formula	symmetry	method	remark	formation energy per atom [eV atom⁻¹]
CsAuTeSe2	C2/c	PET-OMat-S+D3(BJ) (machine-learned potential)	-	-0.5
tetragonal MoMnBa2O6	P4/mmm	PBEsol	doubtful	-2.5